compound, space group, system, method, remark, result
VTeI, #11, -, LDA, doubtful: the gap is so narrow that the bands may be inverted, average electron effective mass 1.21 m0
Nb5SiAs2, #140, -, optB88-vdW, -, DOS near EF (about ±0.4 eV) 0.562 states/eV per atom
Au8CuSn2, #71, "neutral carbon at an interstitial site, 33 atoms per supercell", PBEsol, -, DOS near EF (about ±0.4 eV) 0.328 states/eV per atom
CdZnO2, #65, -, HSE06, -, calculated widest gap in the density of states around EF 1.587 eV; calculated energy separation between the highest filled and lowest empty states 1.587 eV
Mg3STe2, Imm2, -, evGW0@r2SCAN, -, calculated VBM–CBM gap 3.7 eV
Hf4Zr12AsP15, #139, -, HSEsol, -, DOS near EF (about ±0.4 eV) 0.373 states/eV per atom
NaLi2Sb, #225, "(110) slab, t_film = 16.7 Å", HISS+SOC, -, calculated VBM–CBM gap 1.4 eV
Ni2PtF8, #12, "(001) slab, t_film = 8.3 Å", PBEsol, not the ground state, EA 6.2 eV
GdScGe, #139, "(001) slab, t_film = 15.5 Å", PBEsol, -, surface formation energy 0.9 J/m²
Ni2AuCuSn4, #164, "zinc atom occupying a tin lattice site (next to 3 Cu and 3 Ni), substitution level 1/16", HSE06, -, substitutional energy 0.7 eV
In3GaSe3S, -, "zinc atom occupying a gallium lattice site in a sheet, substitution level 1/4", HSE06, -, calculated widest gap in the density of states around EF 1.293 eV; calculated energy separation between the highest filled and lowest empty states 0.829 eV; total spin moment ms of the cell 1 μ_B; max. atomic spin moment ms 0.147 μ_B
InNiGe, #216, "(110) slab, t_film = 4.2 Å", r2SCAN, -, surface formation energy 1.0 J/m²